{"compound": "LaZn4", "space_group": "Cmcm, no. 63", "system": "r2SCAN-optimized geometry with lattice parameters c < a < b", "method": "PBEsol", "ballistic conductance per unit area across the (111) plane [×10¹⁵ S/m²]": 0.478}
{"compound": "SrAg5", "space_group": "P6/mmm, no. 191", "method": "HSE06", "remark": "not checked against measurements", "ballistic conductance per unit area across the (0001) plane [×10¹⁵ S/m²]": 0.760, "ballistic conductance per unit area across the (10-10) plane [×10¹⁵ S/m²]": 0.534, "ballistic conductance per unit area across the (11-20) plane [×10¹⁵ S/m²]": 0.546, "ballistic conductance per unit area across the (10-11) plane [×10¹⁵ S/m²]": 0.702, "direction-averaged specific Sharvin conductance [×10¹⁵ S/m²]": 0.635}
{"compound": "Sc3As2", "space_group": "Pnma, no. 62", "system": "at the r2SCAN equilibrium geometry, lattice constants ordered b < a < c", "method": "r2SCAN with spin–orbit coupling", "ballistic conductance per unit area across the (001) plane [×10¹⁵ S/m²]": 0.152, "ballistic conductance per unit area across the (100) plane [×10¹⁵ S/m²]": 0.129, "ballistic conductance per unit area across the (010) plane [×10¹⁵ S/m²]": 0.345, "ballistic conductance per unit area across the (110) plane [×10¹⁵ S/m²]": 0.310, "ballistic conductance per unit area across the (101) plane [×10¹⁵ S/m²]": 0.141, "ballistic conductance per unit area across the (011) plane [×10¹⁵ S/m²]": 0.337}
{"compound": "epsilon1-Cu3Ge", "system": "axes labelled so that a is shorter than b", "method": "HSE06", "remark": "not checked against measurements", "ballistic conductance per unit area across the (001) plane [×10¹⁵ S/m²]": 0.722, "ballistic conductance per unit area across the (100) plane [×10¹⁵ S/m²]": 0.800, "ballistic conductance per unit area across the (010) plane [×10¹⁵ S/m²]": 0.807, "ballistic conductance per unit area across the (110) plane [×10¹⁵ S/m²]": 0.833, "ballistic conductance per unit area across the (101) plane [×10¹⁵ S/m²]": 0.803, "ballistic conductance per unit area across the (011) plane [×10¹⁵ S/m²]": 0.753}
{"compound": "VIr3", "space_group": "Pm-3m, no. 221", "method": "RPBE", "remark": "not checked against measurements", "ballistic conductance per unit area across the (001) plane [×10¹⁵ S/m²]": 0.715, "ballistic conductance per unit area across the (110) plane [×10¹⁵ S/m²]": 0.689, "ballistic conductance per unit area across the (111) plane [×10¹⁵ S/m²]": 0.704, "direction-averaged specific Sharvin conductance [×10¹⁵ S/m²]": 0.700}
{"compound": "V2IrB2", "space_group": "Pnnm, no. 58", "system": "r2SCAN-optimized geometry with lattice parameters c < a < b", "method": "r2SCAN", "ballistic conductance per unit area across the (111) plane [×10¹⁵ S/m²]": 0.634}
{"compound": "Mo2BC", "space_group": "Cmcm, no. 63", "system": "r2SCAN-optimized geometry with lattice parameters c < a < b", "method": "LAK", "remark": "the lattice has imaginary phonons at 295 K in one or more functionals", "ballistic conductance per unit area across the (111) plane [×10¹⁵ S/m²]": 0.757}
{"compound": "NbRuP", "space_group": "Pnma, no. 62", "system": "at the r2SCAN equilibrium geometry, lattice constants ordered b < a < c", "method": "LAK", "ballistic conductance per unit area across the (001) plane [×10¹⁵ S/m²]": 0.135, "ballistic conductance per unit area across the (100) plane [×10¹⁵ S/m²]": 0.186, "ballistic conductance per unit area across the (010) plane [×10¹⁵ S/m²]": 0.201, "ballistic conductance per unit area across the (110) plane [×10¹⁵ S/m²]": 0.205, "ballistic conductance per unit area across the (101) plane [×10¹⁵ S/m²]": 0.169, "ballistic conductance per unit area across the (011) plane [×10¹⁵ S/m²]": 0.193}